{"compound": "H6NC2OCl", "space_group": "P2_1/m", "system": "phosphorus incorporated on the carbon sublattice (next to 3 H), 1 in 8", "method": "TASK", "net μ_spin per cell [μB]": 0.996, "maximum site-projected spin moment [μB]": 0.249}
{"compound": "AgCNS", "space_group": "Pnnm", "system": "antimony incorporated on the sulfur sublattice, 1 in 16", "method": "mBEEF", "net μ_spin per cell [μB]": 1, "maximum site-projected spin moment [μB]": 0.220}
{"compound": "NaCeSe2", "space_group": "R-3m", "system": "neutral Ce vacancy, 28-atom cell", "method": "r²SCAN", "net μ_spin per cell [μB]": 3, "maximum site-projected spin moment [μB]": 0.568}
{"compound": "MnMgLi2F6", "space_group": "R3", "system": "platinum incorporated on the lithium sublattice (site 1 of 2), 1 in 8", "method": "r²SCAN", "net μ_spin per cell [μB]": 21, "maximum site-projected spin moment [μB]": 4.400}
{"compound": "CuSr2Si2O7", "space_group": "P-42_1m", "system": "lanthanum incorporated on the strontium sublattice, 1 in 8", "method": "GGA-PBEsol", "net μ_spin per cell [μB]": 3, "maximum site-projected spin moment [μB]": 0.531}
{"compound": "HgAg2SiS4", "space_group": "Pmn2_1", "system": "antimony incorporated on the mercury sublattice, 1 in 4", "method": "DFT-LDA", "net μ_spin per cell [μB]": 1, "maximum site-projected spin moment [μB]": 0.604}
{"compound": "Ni2CuMg5O8", "space_group": "P4/mmm", "system": "neutral magnesium vacancy (site 1 of 2), 32-atom cell", "method": "HSE", "remark": "doubtful", "net μ_spin per cell [μB]": 4.215, "maximum site-projected spin moment [μB]": 1.690}
{"compound": "FeAlGe", "space_group": "I4mm", "system": "neutral Al-on-Ge antisite, 27-atom cell", "method": "r²SCAN", "net μ_spin per cell [μB]": 8, "maximum site-projected spin moment [μB]": 1.234}
{"compound": "Y3SbO7", "space_group": "Cmcm", "system": "germanium incorporated on the antimony sublattice, 1 in 4", "method": "r2SCAN+rVV10", "net μ_spin per cell [μB]": 1, "maximum site-projected spin moment [μB]": 0.177}
{"compound": "In4Al2NP5", "space_group": "Pm", "system": "Si substituting for P (site 4 of 5), 1 in 10", "method": "r²SCAN", "remark": "doubtful: the moment doesn't fit the electron count, so bands are partly filled on this k-mesh", "net μ_spin per cell [μB]": 0.630, "maximum site-projected spin moment [μB]": 0.154}
{"compound": "FeCaSrBaO6", "space_group": "F-43m", "system": "neutral hydrogen at an interstitial site, 30-atom cell", "method": "HSE", "net μ_spin per cell [μB]": 11, "maximum site-projected spin moment [μB]": 2.701}
{"compound": "Tl3CO3F", "space_group": "P6_3/m", "system": "mercury incorporated on the thallium sublattice, 1 in 12", "method": "HSE", "remark": "doubtful", "net μ_spin per cell [μB]": 0.000, "maximum site-projected spin moment [μB]": 0.000}